crystal; symmetry; method; result
TiNi2Be; Fm-3m; DFT-PBE; formation energy -0.40 eV/atom
tetragonal SrPdF4; #140; DFT-r2SCAN; bulk modulus 73 GPa